First-principles data

Formula & Symmetry & System & Method & Vacancy-induced Δμ_tot [Bohr magnetons] \\
\hline
VIr2 & P4/mmm & neutral Ir vacancy & r2SCAN meta-GGA & 0.00 \\